1. a-HfO₂ with an OH site density of 6.7 sites/nm², reaction [C2H5O]* + Hf(NMe2)4 → NMe2* + [C2H5O]Hf(NMe2)3 (Hf(NMe2)4 = tetrakis(dimethylamido)hafnium) at a full inhibitor layer of ethanol (bound by EtOH + OH* → C2H5O* + H2O; 5.9 per nm²), less one molecule per cell,, lateral cell area: 1.19 nm²: ωB97M-V//r²SCAN+rVV10 (remark: not checked against measurements; a higher saddle may lie on the way; an unconfirmed saddle; one patch of a glass that a learned potential made) saddle-point energy relative to the isolated reactants 0.78 eV, E_a from the adsorbed state 1.75 eV
2. interstitial H in amorphous In-Ga-Zn oxide (In:Ga:Zn = 5:1:3), charge +1, as a hydroxyl whose O is bonded to Zn at 2.20 Å, In at 2.25 Å, In at 2.32 Å, In at 2.46 Å, with the next O 2.03 Å from H: r²SCAN (remark: a learned potential made the glass; this method's wavenumbers just missed their lab check) harmonic O-H stretching frequency 3544 cm-1, bond length d(O-H) 0.975 Å, Bader charge of H 0.59 e
3. rutile TiO₂ with 2 Al_Ti and 1 V_O per 8-f.u. cell, most stable configuration found, (110)-oriented film pseudomorphic on MoO₂, P1 symmetry: LDA (remark: not checked against measurements) energy of the strained cell relative to the stress-free cell 187.0 meV per formula unit, mean in-plane stress σ_∥ (tension positive) -4.4 GPa, strain applied to the film plane via the basal-plane lattice parameter (tension positive) 6.89 %, in-plane strain imposed via lattice parameter c (positive = tensile) -5.78 %
4. amorphous Si₃N₄, surface groups: 4.3 NH₂/nm² + 4.3 NH/nm², reaction N-H* + MoCl5 → N-MoCl4* + HCl at a full inhibitor layer of octylphosphonic acid (bound by OctPO3H2 + NH2* → PC8H18O3* + NH3; 4.3 per nm²), at a gas pressure of 10 Pa, in a 1.16 nm² simulation cell: transition-state theory on r²SCAN+rVV10 (remark: not checked against measurements; from a constrained structure, not a true saddle; its edge-sharing tetrahedra may be unusually reactive; one patch of a glass that a learned potential made; other bonds change too; the final products' energy is unknown; the slab has a lower form; with estimated vibrations) log10 of the net rate per site in s⁻¹ at 250 °C, ignoring competing reactions -42.1, log10 of the net rate per site in s⁻¹ at 400 °C, ignoring competing reactions -33.2, log10 of the net rate per site in s⁻¹ at 550 °C, ignoring competing reactions -27.5
5. amorphous In-Ga-Zn oxide (In:Ga:Zn = 10:1:1), O atom (bonded to 2 In and 1 Ga at 1.86 to 2.14 Å), defect-free, quenched sample 1: HSE06 on r²SCAN geometries (remark: such values missed their lab check; a learned potential made the glass) nuclear quadrupole coupling constant C_Q of ¹⁷O 4.45 MHz
6. LaAl4 (space group I4/mmm), r2SCAN structure: HSE06 + Boltzmann transport with a constant mean free path (remark: the same calculation in r2SCAN missed its lab check) normal Hall coefficient at 295 K (low field along a, negative for n-type conduction) 2.29 ×10⁻¹⁰ m³/C, weak-field ordinary Hall constant at 295 K for a c-axis field (positive if hole-like) 3.90 ×10⁻¹⁰ m³/C, direction-averaged initial slope dρ_H/dB of the ordinary Hall resistivity at 295 K (negative if electron-like) 2.83 ×10⁻¹⁰ m³/C
7. rhombohedral barium titanate (space group #160), La replacing Ti (La(Ti)): DD-RSH-CAM (remark: less sure for a partly filled d or f shell; a lower state may be missing; this method missed its lab check) ε(0/-) − E_v 1.30 eV, E_c − ε(0/-) 4.00 eV
8. clean NiAl(110), etch step NF3(g) → F (on 1 Al) + 2 F (each on 2 Al) + N (on 2 Al and 2 Ni) (NF3 breaking its N-F bond), lateral cell area of 0.92 nm²: rev-vdW-DF2//r²SCAN+rVV10 (remark: not checked against measurements) adsorption energy of the reactant in the initial state, negative when bound -0.11 eV, ΔE from the separated reactants to the product -9.72 eV
9. an isolated pair of neutral W and Bi atoms, lowest electronic state found, relative to the separate atoms: scalar-relativistic r²SCAN (remark: not checked against measurements) interaction energy ΔE_int at 1 Å 360.1 eV, interaction energy ΔE_int at 1.1 Å 232.5 eV
10. SiO2 on Si(001) (model 3), added F atom (bonded to 1 Si at 1.62 Å; 2.2 Å into the Si from the interface) at a regular Si-Si bond with added 2 F (charge 0; 0.6 Å into the Si from the interface) in a stack: r²SCAN ΔSCF on HSE06 geometries (remark: atoms' shifts narrowly missed their lab check; one small model of the interface; atoms move off their sites) F 1s core-level binding energy referenced to the Si VBM, calibrated against one measured line 685.57 eV
11. Nb in place of one Al atom 2.2 Å below the Al/Ir-terminated IrAl(110) surface: rev-vdW-DF2 height of Nb relative to the top atomic plane of the clean surface -2.11 Å, off-site displacement of Nb 0.14 Å, distance from the niobium atom to its nearest iridium neighbor 2.52 Å, distance from the niobium atom to its nearest aluminum neighbor 2.99 Å, Bader charge on Nb 1.49 e, max. host atom displacement 0.15 Å
12. capture of a free electron by vapor-phase Zr(SiH₃)₄ with dissociation to Zr(SiH₃)₃⁻ + SiH₃: PBE0-D3(BJ)//ωB97X-D3(BJ) (remark: not checked against measurements) E_th (thermochemical, 0 K) 0.23 eV
13. α-cristobalite SiO₂ (101) with silanol number α_OH = 4.9 nm⁻² (single silanols), C atom (in C9H16HfN2; bonded to 2 H and N) of the adsorbed product of the step O-Hf(C5H5)(NMe2)2* + H → O-Hf(C5H5)(NMe2)(NMeCH2)* + H2 (earlier: HfCp(NMe2)3 binds at O-H and loses NMe2 as HNMe2), coverage 0.61 × 10¹⁴ cm⁻²: PBEsol ΔSCF on r²SCAN+rVV10 geometries (remark: its lab check passed, but had no case like this; the product may have lower forms; about the mean of a spin-split line) E_B(C 1s) (adsorbate-free surface E_vac = 0, calibrated to one experimental line) 290.01 eV
14. SiF₃CH₃(a) → CH₃(a) + SiF₃(a) at the Si-terminated MoSi₂(112) surface, tetragonal polymorph: harmonic transition-state theory on RPBE//rev-vdW-DF2 log₁₀(k_−1/s⁻¹), reverse step, per site with θ = 1 for each reacting adsorbate, T = 300 °C -10.5, log10 of the reactive sticking probability at 300 °C -20.8
15. gas-phase reaction Al(C2H5)Cl2 → AlHCl2 + C2H4: r²SCAN+rVV10//PBE0-D3(BJ) (remark: the same calculation in ωB97M-V missed its lab check) molar reaction enthalpy at 298 K 138.1 kJ mol⁻¹
16. gaseous Ru(EtCp)Et, name: ethyl(ethylcyclopentadienyl)ruthenium: ωB97X-D3(BJ) ZPE correction 5.605 eV
17. w-Al₀.₇₅Sc₀.₂₅N:La with La at 8.33% of cation sites, (0001) film, equibiaxial strain +1%, one SQS realization (Al₃₂Sc₁₂La₄N₄₈), lowest unconstrained path found for polarization switching in 48 f.u.: r²SCAN+rVV10 transition-state volume per cation 24.30 Å³, axial ratio c/a at the transition state 1.527, theoretical bandgap energy (at the transition state) 2.68 eV
18. polar orthorhombic (Pca21) Hf0.5Zr0.5O2 with La on 12.5% of the cation sites and compensating vacancies on 3.12% of the O sites, (001) film at 0% biaxial strain, one quasi-random Hf14Zr14La4O62 cell: r²SCAN+rVV10 (remark: not checked against measurements) orientationally averaged static dielectric constant, clamped cell 26.8, out-of-plane static dielectric constant at fixed strain 30.9, orientationally averaged ε_∞ 4.80, static dielectric constant along the long a axis at fixed strain 23.7, strain-clamped static dielectric constant ε_bb 25.8, ε_33^S (static, polar axis c) 30.9
19. protolysis reaction TiI₄(g) + (CH₃)₂NNH₂(g) → Ti(CH₃N(CH₃)NH)I3(g) + HI(g): ωB97X-D3(BJ) length of the newly formed Ti–N bond in the first product 1.87 Å, Mayer bond order (MBO) of the newly formed Ti–N bond in the first product 1.61, q_Hirshfeld(Ti) in product 1 0.26 e, H-I bond length in the second product (bond formed by the reaction) 1.61 Å, H–I Mayer bond order in the second product (new bond) 0.99
20. polar orthorhombic (Pca21) Hf0.5Zr0.5O2 with Sc on 6.25% of the cation sites and compensating vacancies on 1.56% of the O sites, clamped to the polar phase's (001) plane at -3% biaxial strain, in its own lowest orientation, one quasi-random Hf15Zr15Sc2O63 cell: PBEsol (remark: not checked against measurements) relative energy with respect to the ferroelectric Pca2_1 film -59.9 meV per formula unit
21. a-Si₄O₅N₂, one H2O molecule, at one cell's bottleneck, in a ring of 9 Si, 2 N and 7 O atoms, centred 2.12 Å from the nearest atom of the undisturbed glass, closest contact O to Si 2.03 Å, at the transition state: r²SCAN+rVV10 (remark: a learned potential made the glass; for the intact gas, which may also react with the glass; a lower path may be missing; the top is approximate, as no saddle converged) highest harmonic frequency of the guest (host atoms fixed) 3830 cm-1, 2nd highest harmonic frequency from the guest-only partial Hessian 3710 cm-1, 3rd highest harmonic frequency from the guest-only partial Hessian 1530 cm-1, 4th highest harmonic frequency of the guest (host atoms fixed) 700 cm-1, 5th highest harmonic frequency of the guest (host atoms fixed) 470 cm-1, 6th highest harmonic frequency of the guest (host atoms fixed) 420 cm-1
22. Al(CH₃)I/Mo(111): optB88-vdW//rev-vdW-DF2 (remark: the same calculation in rev-vdW-DF2 missed its lab check; some starts fell apart, so it may be short-lived) formation energy taking Al(s), CH₄(g), HI(g) and H₂(g) as the reference states -3.29 eV
23. BaAl₂Ge₂ (space group #62), r2SCAN cell and atomic positions, with c > a > b: LAK (remark: its Fermi surface is small, so slight doping could change this greatly) G/A (ballistic) across (111) 0.0230 ×10¹⁵ S/m²
24. bixbyite indium oxide, Br replacing O (Br(O)), most stable geometry for each charge state: DD-r²SCAN (remark: not checked against measurements) minimum principal component of the elastic dipole tensor, charge state +1, Fermi level at the valence band maximum (positive for expansion) 12.9 eV, P_2 (principal elastic dipole components ordered P_1 ≤ P_2 ≤ P_3, positive = expansive), q = +1, E_F = E_VBM 16.3 eV, elastic dipole tensor, max. principal value (q = +1, E_F at VBM, > 0 for expansion) 26.1 eV
25. H-decorated O vacancy near the interface of amorphous HfO₂ on amorphous InGaZn₄O₇, distance from interface 1 into the amorphous InGaZn₄O₇: 6.7 Å: r²SCAN (remark: one site in one model; one charge is only metastable; the glass itself may hold the carrier; the passivant doesn't stay bonded at the defect; includes a wider rearrangement of the stack; its depth differs with its charge; the same calculation in HSE06 missed its lab check) (+3/+1) charge transition level above the a-InGaZn₄O₇ VBM 1.85 eV
26. clean TiN(100), reaction [C5H7O2]* + Mo(C6H6)2 → [C5H7O2]Mo(C6H6)* + C6H6 at a full inhibitor layer of acetylacetone (enol) (bound by Hacac → C5H7O2* + ½ H2; 3.4 per nm²), at a gas pressure of 10 Pa, in a 1.78 nm² simulation cell: transition-state theory on rev-vdW-DF2//r²SCAN+rVV10 (remark: not checked against measurements; with estimated vibrations) E_A (Arrhenius) for volatile product desorption at 250 °C 0.34 eV, lg(k_des/s⁻¹) for gaseous product desorption, T = 250 °C 12.6
27. zinc-blende Si₀.₅Ge₀.₅ (space group #216), H interstitial (Hᵢ), an ordered alloy, charge 0, spin 1/2, about C3v symmetry, nucleus: Si with 4 Ge at 2.40 to 2.42 Å, 2.41 Å from the atom with the most spin, mean of 3 alike: HSE06 (remark: this charge is never the stable one; probably depends on the cell's size; sensitive to the k-mesh) atomic spin population (Voronoi partitioning) 0.025 electrons, l = 1 component of the spin population in the atom's PAW sphere 0.007 electrons, d-projected spin magnetization within the atom's PAW sphere 0.002 electrons
28. amorphous In-Ga-Zn oxide (In:Ga:Zn = 2:3:1), Ga atom (bonded to 4 O; 3.88 Å from the defect) at an O vacancy (charge 0; the missing O was bonded to 2 In and 1 Ga; nearest metals In at 2.2 Å, In at 2.3 Å, Ga at 2.9 Å, In at 3.0 Å and Zn at 3.4 Å): LAK on r²SCAN geometries (remark: such values missed their lab check; a learned potential made the glass; it may ionize in a larger cell) gallium-71 quadrupolar coupling C_Q -7.3 MHz
29. Nb on the Al site of an amorphous Al₂O₃ film stacked between Mo(110) electrodes, 2.4 Å from the electrode's outermost atomic layer at interface 1, bonded to 4 O, 8.9×10¹³ cm⁻²: LAK (remark: one site in one model; includes another atom's leaving its site; includes a wider rearrangement of the stack; not checked against measurements) formation energy at the electrode's Fermi level (against bcc Nb and fcc Al) 0.83 eV
30. MgAl2O4 spinel (space group Fd-3m), interstitial As: r²SCAN with HSE06 band edges (remark: a lower state may be missing; the guest may have taken a host atom's site; an unsure finite-size correction; the host's gap may be too narrow) ε(-/3-) − E_v 5.57 eV, E_c − ε(-/3-) 1.61 eV
31. the gas-phase dissociative electron attachment e⁻ + Si(vinyl)Cl3 → Si(vinyl)Cl2⁻ + Cl: PBE0-D3(BJ)//ωB97X-D3(BJ) (remark: not checked against measurements) E_th (thermochemical, 0 K) 2.46 eV
32. adlayer of atomic Si on Ni/Si-terminated NiSi(010) (axes b < a < c), simulation cell of 1.16 nm² in the surface plane: r²SCAN+rVV10//rev-vdW-DF2 (remark: not checked against measurements; at best metastable in rev-vdW-DF2) adsorbate formation energy averaged over the layer, 15.6 nm⁻², with chemical potentials set by SiH₄(g) and H₂(g) -0.26 eV, adsorbate formation energy averaged over the layer, 17.3 nm⁻², with chemical potentials set by SiH₄(g) and H₂(g) -0.06 eV